Calculated properties

Ag1 Bi2 F1 S3(010) surface (P2_1/m), thickness t = 3.9 Å / HSEsol+SOC / calculated minimum direct energy gap: 2.346 eV
MgNb2S4 (Pnnm), (001) surface, 8.4 Å film / r2SCAN / E_vac − E_VBM: 4.35 eV
L12-ordered Fe3Pt, Cr substitutional on Pt (Cr_{Pt}), site fraction 1/8 / PBEsol (remark: doubtful) / density of states N(E) averaged over approximately EF ± 0.4 eV: 1.254 states/eV per atom / degree of spin polarisation around EF: -22.49 % / total magnetization of the cell: 58.97 μ_B / largest single-site spin moment (m_max): 2.570 μ_B
Hf1 In2 O7 Si1 (Cm) / SevenNet-l3i5+D3(BJ) (machine-learned potential) / G_VRH: 39.62 GPa / modulus of elasticity (Hill average): 106.1 GPa / νH: 0.339 / isotropic aggregate VP: 5.191 km/s / isotropic aggregate VS: 2.561 km/s / elastic Debye temperature θD: 357.7 K